Crystal, System, Functional, Result
reactant complex of the gas-phase abstraction Ru(PhEt)(chd) + CH3 → Ru(cyclo[C(CHCH3)CHCHCHCHCH])(chd) + CH4, "doublet; PhEt: ethylbenzene, chd: 1,3-cyclohexadiene", ωB97X-D3(BJ), "entropy with respect to the infinitely separated reactants (298 K, 1 bar) -108.3 J/(mol K); sum of Hirshfeld atomic charges Σq over the fragment from reactant 1 -0.01 e; net spin population (α − β) on the first reactant moiety 0.03"
the reactant complex of the gas-phase protolysis AlH(CH3)2 + CH3OH → Al(CH3O)(CH3)2 + H2, singlet, ωB97X-D3(BJ), "entropy with respect to the infinitely separated reactants (298 K, 1 bar) -157.5 J/(mol K); sum of Hirshfeld atomic charges Σq over the fragment from reactant 1 -0.30 e"
reactant complex of the gas-phase ligand exchange Ru(CH3)Cp(CO)2 + AlH3 → RuHCp(CO)2 + AlH2(CH3), S = 0, ωB97X-D3(BJ), "entropy with respect to the infinitely separated reactants (298 K, 1 bar) -139.6 J/(mol K); sum of Hirshfeld atomic charges Σq over the fragment from reactant 1 0.21 e"
the reactant complex of the gas-phase reaction Mo(cyclo[CH2CHCHCHCHCHCH])(CO)2 + C6H5OH → MoH(cyclo[CH2CHCHCHCHCHCH])(OC6H5)(CO)2, "singlet; second reactant: a molecular model of a phenolic hydroxyl; surface modeled: an oxidised carbon mask, or a resist", ωB97X-D3(BJ), "entropy with respect to the infinitely separated reactants (298 K, 1 bar) -187.0 J/(mol K); d(Mo–C) of the shorter extra bond linking the two reactants 2.66 Å; Mayer bond order of the shorter additional Mo-C bond between the two reactants 0.23; d(Mo–C) of the longer extra bond linking the two reactants 2.87 Å; Mo-C Mayer bond index for the longer of the additional bonds between the reactant fragments 0.14; sum of Hirshfeld atomic charges Σq over the fragment from reactant 1 -0.13 e"
the reactant complex of the gas-phase oxidative addition RuCl2(CO)2 + NH3 → RuH(NH2)Cl2(CO)2, singlet, ωB97X-D3(BJ), "entropy with respect to the infinitely separated reactants (298 K, 1 bar) -142.7 J/(mol K); sum of Hirshfeld atomic charges Σq over the fragment from reactant 1 -0.25 e"
product complex of the gas-phase silylation Ru(acac)2(CO)2 + SiH4 → Ru(SiH3)(acac)(CO)2 + Hacac, "singlet; Hacac: acetylacetone (enol), acac: acetylacetonate", ωB97X-D3(BJ), "entropy with respect to the infinitely separated reactants (298 K, 1 bar) -128.5 J/(mol K); sum of Hirshfeld atomic charges Σq over the fragment from reactant 1 0.02 e"
the product complex of the gas-phase reaction Hf(N(CH3)2)3Cp + SiH3NHSiH3 → Hf(N(SiH3)2)(N(CH3)2)2Cp + HN(CH3)2, singlet; second reactant: a molecular model of an imide bridge; surface modeled: silicon nitride, ωB97X-D3(BJ), "entropy with respect to the infinitely separated reactants (298 K, 1 bar) -234.5 J/(mol K); additional inter-reactant Hf–Si bond distance 3.29 Å; Mayer bond order for the additional inter-reactant Hf-Si bond 0.14; sum of Hirshfeld atomic charges Σq over the fragment from reactant 1 0.29 e"
product complex of the gas-phase protolysis Pt(acac)2 + HI → Pt(acac)I + Hacac, "singlet; Hacac: acetylacetone (enol), acac: acetylacetonate", ωB97X-D3(BJ), "entropy with respect to the infinitely separated reactants (298 K, 1 bar) -124.7 J/(mol K); sum of Hirshfeld atomic charges Σq over the fragment from reactant 1 0.17 e"
entrance-channel complex of the gas-phase BCl3 + HN(CH3)2 → BCl2N(CH3)2 + HCl protolysis, S = 0, ωB97X-D3(BJ), "entropy with respect to the infinitely separated reactants (298 K, 1 bar) -175.0 J/(mol K); sum of Hirshfeld atomic charges Σq over the fragment from reactant 1 -0.40 e"
intermediate of the gas-phase ligand exchange Cu(iPr-amd) + AlH3 → CuH + AlH2(iPr-amd), "singlet, with both the old and the new bonds; iPr-amd: N,N'-diisopropylacetamidinate", ωB97X-D3(BJ), "entropy with respect to the infinitely separated reactants (298 K, 1 bar) -178.5 J/(mol K); additional inter-reactant Cu–Al bond distance 2.41 Å; Mayer bond order for the additional inter-reactant Cu-Al bond 0.44; sum of Hirshfeld atomic charges Σq over the fragment from reactant 1 0.27 e"
pre-reactive complex in the gas-phase reaction of SiCl3(CH2CH2CH3) with Si(O)(OSiH3)3 to give SiCl3(CH2CHCH3) and Si(OH)(OSiH3)3, "doublet; second reactant: a molecular model of a non-bridging oxygen, which is an Si-O radical; surface modeled: silica", ωB97X-D3(BJ), "entropy with respect to the infinitely separated reactants (298 K, 1 bar) -205.9 J/(mol K); sum of Hirshfeld atomic charges Σq over the fragment from reactant 1 0.11 e; net spin population (α − β) on the first reactant moiety 0.04"
the product complex of the gas-phase protolysis ZrF4 + HI → ZrF3I + HF, singlet, ωB97X-D3(BJ), "entropy with respect to the infinitely separated reactants (298 K, 1 bar) -114.7 J/(mol K); sum of Hirshfeld atomic charges Σq over the fragment from reactant 1 -0.06 e"